Crystal, Space group, Theory, Result
PtTiF7, P-1, r2SCAN+rVV10, ρ 5.19 g/cc; cohesive energy per atom 4.46 eV per atom
Rb3Mg4Ga4NOF24, Cm, DFT (r2SCAN), heat of formation -3.04 eV per atom
KNaMoO4, P3m1, hybrid DFT (HSE06), net spin moment 0.00 μB/atom
Ba2CuO2(BO3), I-42m, DFT (r2SCAN), volume 13.8 A^3/atom